rhombohedral butter of arsenic (space group R-3, No. 148), at 8 GPa by evGW0@PBEsol -> calculated smallest direct gap 4.872 eV
Ag2SiSeTe2 (space group Cmc21), -1.6% biaxial strain in the (100) plane by optB88-vdW -> calculated smallest direct gap 0.731 eV
LiMgAsO4 (space group I-4) by PBEsol -> calculated smallest direct gap 4.276 eV
rhombohedral BaSrTl₂I₆ (space group R3, No. 146) by PBE0 -> calculated smallest direct gap 5.043 eV, median of the energy distribution of optical transitions 7.396 eV
tetragonal GaAl₄Sb₅ (space group I-4m2, No. 119) by r2SCAN -> calculated smallest direct gap 1.195 eV; vs measured: Al0.8Ga0.2Sb (alloy, F-43m): band gap = 1.49 eV (300 K, cast ingot, p-type 8.6e17 to 2.8e18 cm-3, optical)
rhombohedral SnGe₃Se₂Te₂ (space group R3m, No. 160), -1.5% uniaxial strain along [1-100] by r2SCAN+rVV10 -> calculated smallest direct gap 0.544 eV
orthorhombic aluminum orthotantalate (space group Cmc2₁, No. 36) by DD-r2SCANH -> calculated smallest direct gap 5.680 eV
orthorhombic InBiTe (space group Pnma, No. 62) by vdW-DF-cx -> calculated smallest direct gap 0.295 eV
trigonal NiPtO₄ (space group P-3m1, No. 164) by r2SCAN+rVV10 -> calculated smallest direct gap 0.677 eV
Cs2NaLi2Br5 (space group P1), +3% uniaxial strain along [100], other dimensions held by GW (G0W0 from r2SCAN) -> calculated smallest direct gap 6.761 eV
cubic Ag₁₅P₄S₁₆Cl₃ (space group I-43d, No. 220), +3% biaxial strain in the (110) plane by r2SCAN (remark: doubtful: the cells may differ in a second way, such as a distortion that only some of them made, so their differences needn't come from the stated change) -> calculated smallest direct gap 1.663 eV
monoclinic Au₂ClF₃ (space group C2, No. 5), +5.4% shear strain between [001] and [010] by LDA (remark: doubtful: the gap is so narrow that the bands may be crossed or inverted) -> calculated smallest direct gap 0.275 eV